Simulation summary

## substitutional chlorine impurity (Cl_O) in amorphous In-Ga-Zn-O of composition In:Ga:Zn = 1:1:2, site mean
r2SCAN results
remark: a learned potential made the glass; not checked against measurements; the sites that gave a value needn't be typical
O vacancy filling energy relative to ½Cl2 (q = 0 empty, q = +1 filled, EF at the CBM, negative if exothermic): -2.25 eV

## substitutional chlorine impurity (Cl_O) in amorphous In-Ga-Zn-O of composition In:Ga:Zn = 2:1:2, on the oxygen site formerly bound to zinc at 1.88 Å, gallium at 2.07 Å and indium at 2.16 and 2.34 Å
HSE06 results
remark: a learned potential made the glass; not checked against measurements; one site in one model; includes a lasting rearrangement of the glass
O vacancy filling energy relative to ½Cl2 (q = +2 empty, q = +1 filled, EF at the CBM, negative if exothermic): -1.13 eV

## F on O's site in amorphous In-Ga oxide (In:Ga = 1:5), at an O site originally bonded to Ga at 1.84 Å, Ga at 1.90 Å, Ga at 1.98 Å
DD-PBE0 results
remark: a learned potential made the glass; not checked against measurements; one site in one model
O vacancy filling energy relative to ½F2 (q = +2 empty, q = +1 filled, EF at the CBM, negative if exothermic): -4.22 eV

## F on O's site in amorphous Ga-Zn oxide (Ga:Zn = 5:1), mean over sites
HISS results
remark: a learned potential made the glass; not checked against measurements; the sites that gave a value needn't be typical
O vacancy filling energy relative to ½F2 (q = 0 empty, q = +1 filled, EF at the CBM, negative if exothermic): -3.61 eV
O vacancy filling energy relative to ½F2 (q = +2 empty, q = +1 filled, EF at the CBM, negative if exothermic): -5.92 eV

## O-site N in amorphous In-Zn mixed oxide ([In]:[Zn] = 1:1), site mean
HSE06 results
remark: a learned potential made the glass; not checked against measurements, and a related check on crystals missed; the sites that gave a value needn't be typical
O vacancy filling energy relative to ½N2 (q = 0 empty, q = -1 filled, EF at the CBM, negative if exothermic): 1.06 eV

## N on O's site in amorphous Ga-Zn oxide (Ga:Zn = 1:1), at an O site originally bonded to Ga at 1.85 Å, Ga at 1.89 Å, Zn at 2.12 Å, Zn at 2.25 Å
r2SCAN results
remark: a learned potential made the glass; not checked against measurements, and a related check on crystals missed; one site in one model
O vacancy filling energy relative to ½N2 (q = 0 empty, q = -1 filled, EF at the CBM, negative if exothermic): -0.38 eV
O vacancy filling energy relative to ½N2 (q = +2 empty, q = -1 filled, EF at the CBM, negative if exothermic): -0.79 eV